## Ca4AuGa3 in Pmm2
DFT (r2SCAN) results
C11: 44.7 GPa
C12: 33.4 GPa
C13: 31.3 GPa
C22: 83.6 GPa
C23: 30.7 GPa
C33: 70.9 GPa

## Ag2Ba5P in #15
DFT (r2SCAN) results
formation enthalpy: -0.47 eV per atom

## Al4PtRu2Ni in #166
DFT (r2SCAN) results
Ni 3d electron count per atom (filled states): 8.9
DOS-weighted average of E − EF over occupied Ni 3d states: -2.77 eV
Ru 4d electron count per atom (filled states): 7.8
DOS-weighted average of E − EF over occupied Ru 4d states: -2.96 eV
Pt 5d electron count per atom (filled states): 9.0
DOS-weighted average of E − EF over occupied Pt 5d states: -5.11 eV

## GaTl3Rb2Br6 in #12
r²SCAN+rVV10 results
avg. Bader charge (Rb): 0.83 e
avg. Bader charge (Tl): 0.67 e
avg. Bader charge (Ga): 0.67 e
avg. Bader charge (Br): -0.72 e

## Pu3AgRb2O12 in #166
DFT (r2SCAN) results
me* in the ab plane: 1.4 m_e

## Pd4Ni3Co in #12
DFT (r2SCAN) results
V/N: 13.1 Å³ per atom

## ZrSm2Cs2S6 in #12
r²SCAN+rVV10 shifted to the HSE06 gap results
refractive index n for 589 nm light polarised normal to (001): 2.25
refractive index at 589 nm for light polarized along a: 2.43
refractive index along the b axis at 589 nm: 2.44

## SnSc2Y in #63
DFT (r2SCAN) results
electric field gradient Vzz at Y: -2.78 ×10²¹ V/m²
(Vxx − Vyy)/Vzz at the Y site: 0.04
electric field gradient Vzz at Sn: 0.78 ×10²¹ V/m²
(Vxx − Vyy)/Vzz at the Sn site: 0.55

## MoP5O15 in #11
hybrid DFT (HSE06) results
largest sphere-integrated Mo moment magnitude: 1.10 μ_B
largest sphere-integrated O moment magnitude: 0.38 μ_B

## Pt3Ru3Nb2 in #47
DFT (r2SCAN) results
density of states at the Fermi level: 0.44 per eV per atom

## Ga3InPt4La2 in #115
DFT (r2SCAN) results
resistivity–mean free path product along the worst axis: 28.8 ×10⁻¹⁶ Ω m²

## AuCuLaCa in #216
DFT (r2SCAN) results
reflectance dip wavelength: 650 nm
dip reflectance: 48 %

## Cu6ScSi2 in #123
DFT (r2SCAN) results
resistivity–mean free path product along the worst axis: 11.7 ×10⁻¹⁶ Ω m²

## GdNaBr4 in #2
r²SCAN+rVV10 results
magnetic moment per atom: 1.17 μB per atom

## C8H16Cl2O4Pu in P-1
r²SCAN+rVV10 shifted to the HSE06 gap results
calculated offset of the absorption onset above the band gap: 0.03 eV
direct absorption onset at α = 10 μm⁻¹: 3.38 eV
optical absorption coefficient for vertical transitions at a wavelength of 589 nm: 0.00 per μm
η_max of an ideal 0.5 μm thick solar cell (direct transitions only): 7.6 %

## PbK2Cl4F2 in #12
r²SCAN+rVV10 results
E_above_hull: 25 meV atom⁻¹
E_coh: 3.26 eV per atom
ρ_calc: 3.54 g/cm³
formation energy per atom including spin-orbit coupling: -1.902 eV per atom